With r2SCAN+rVV10, we obtain for BeO(10-10) [P6$_{3}$mc]/CsICl$_{2}$(12-32) [R-3m] an ideal work of separation of 0.28 J/m^2, a shortest distance across the interface of 2.27 Å and an interface dipole of 0.44 eV.

Calculations on Hf$_{3}$AlN(001) [Cmcm]/ZnS(10-10) [P6$_{3}$mc] [4H polytype] with r2SCAN+rVV10 (remark: this method failed a lab check: work of separation) yield an ideal work of separation of 1.74 J/m^2.

Calculations on F-43m SiC(110) on P42/mnm CoF2(110) with r2SCAN+rVV10 yield an ideal work of separation of 2.03 J/m^2, a shortest distance across the interface of 1.72 Å and an interface dipole of 0.04 eV.

Calculations on BaNb$_{2}$O$_{6}$(021) [C222$_{1}$]/Ga$_{2}$AsP(001) [P-4m2] [zincblende (100)] with r2SCAN+rVV10 yield an ideal work of separation of 0.61 J/m^2, a shortest distance across the interface of 1.94 Å and an interface dipole of -2.08 eV.